formula; system; functional; remark; out-of-plane IR intensity per cell [km/mol]
otherwise H-covered Si(001)-2×1; band of the rock of SiH3 bonded to Si (2 modes per cell) at the reacting site after the step Si2H6(g) → Si2H5* + H* (at the two atoms of one dimer (bare Si and bare Ge)), 2.4 nm² cell; DFT (PBEsol); "not checked against measurements; the product may have lower forms"; 7.2
hydroxylated α-cristobalite SiO2(101) (single silanols, 4.9 OH/nm²); "band of the Hf-O stretch of OH bonded to Hf (mixed with the Hf-O stretch of O bonded to two Hf; skeletal bend at Hf bonded to five O; one mode per cell) at the reacting site after the step Hf-O-H* + HfCl4 → Hf-O-HfCl3* + HCl (earlier: HfCl4 binds at O-H and loses Cl as HCl, then H2O replaces the grafted group's Cl with OH, releasing HCl (three times)), 1.6 nm² per periodic cell"; DFT (PBEsol); "not checked against measurements; the product may have lower forms"; 2.4